[RPA@PBEsol//r2SCAN+rVV10] HCl adsorbed on α-quartz SiO2(10-10) with 7.6 vicinal silanols per nm², non-dissociative adsorption, θ = 0.76 nm⁻² (remark: not checked against measurements): adsorption energy (negative if bound) = -0.20 eV